Computed values

trigonal V2Re7 (P-3m1, no. 164), biaxially strained by -0.8% in the (0001) plane by PET-OMAD-S (machine-learned potential) -> volume 14.1 Å³ per atom